With HSE, we obtain for C on O's site next to Ga on Si's site in α-quartz SiO2 (space group P3221) (charge -1, spin 1, about C1 symmetry, nucleus: O with 2 Si at 1.60 to 1.63 Å, 2.79 Å from the atom with the most spin) an isotropic ¹⁷O hyperfine coupling a of -6.66 MHz, an axial ¹⁷O hyperfine coupling b (A∥ = a + 2b) of -1.81 MHz, a quadrupole coupling eQVzz/h of ¹⁷O of -4.86 MHz, a field-gradient asymmetry η of 0.33, a net spin on the atom (in its Voronoi cell) of 0.026 electrons and a net s spin on the atom (in its PAW sphere) of 0.002 electrons. Calculations on the La–vacancy complex (La_Hf–V_O) in monoclinic HfO2 (space group P2_1/c) (charge +2, spin 1/2, on the O site with 3 Hf at a mean 2.08 Å, about C1 symmetry, nucleus: O with 3 Hf at 2.13 to 2.59 Å and 1 O at 2.39 Å, with the most spin) with HSE yield an isotropic ¹⁷O hyperfine coupling a of -50.2 MHz, an axial ¹⁷O hyperfine coupling b (A∥ = a + 2b) of -110 MHz, a quadrupole coupling eQVzz/h of ¹⁷O of -11.3 MHz, a field-gradient asymmetry η of 0.12, a net spin on the atom (in its Voronoi cell) of 0.717 electrons and a net s spin on the atom (in its PAW sphere) of 0.011 electrons.